1. 4H-SiC, Si<sub>C</sub>-V<sub>C</sub> associate, 4H polytype, charge +1, C1 symmetry, atom: the defect's Si, with 4 Si as neighbours: r²SCAN Einstein wavenumber ν̃_E in the stiffest direction with the remaining atoms held fixed 516 cm^-1, Einstein-oscillator wavenumber ν̃_E for one atom vibrating along its second-stiffest axis in an otherwise rigid lattice 500 cm^-1, Einstein wavenumber along the softest principal axis (all other atoms fixed) 458 cm^-1
2. α-Al<sub>2</sub>O<sub>3</sub> (space group R-3c, #167), Hf<sub>Al</sub>-Si<sub>Al</sub> associate, charge -1, spin 1/2, about C3 symmetry, nucleus: Al with 6 O at 1.84 to 1.99 Å, 3.23 Å from the atom with the most spin, mean of 3 alike: DD-PBE0 on HSE06 geometries (remark: this charge is never the stable one; the isotropic part lacks core polarization) ²⁷Al Fermi contact coupling A<sub>iso</sub> -3.84 MHz, ²⁷Al anisotropic hyperfine constant b (A∥ = a + 2b) 0.55 MHz
3. α-quartz SiO2 (space group P3221), Hf on Si's site next to Zr on Si's site, charge -1, spin 1/2, about C1 symmetry, nucleus: Si with 4 O at 1.58 to 1.63 Å, 5.16 Å from the atom with the most spin: PBEsol on HSE06 geometries (remark: a lower, rearranged state exists) site spin magnetisation (Voronoi-cell integration) 0.005 electrons
4. a Si dangling bond (backed by two O and one Si) near the interface of SiO2 on Si(111), 1.4 Å into the amorphous SiO2 from interface 1, total charge 0, reaction: Si• + NH3 → Si-NH2 + H: r²SCAN (remark: one path at one site in one model; the bonds that change differ from those named; the released atom ends up bonded, not free; only one step of a longer route, starting from an intermediate; only H's modes are counted; not checked against measurements) ZPE correction to the forward barrier (H) -0.231 eV, zero-point energy of the transition state minus that of the reactant state, with deuterium -0.164 eV, ZPE(transition state) − ZPE(final state) for hydrogen -0.069 eV, ΔZPE‡_rev (D) -0.049 eV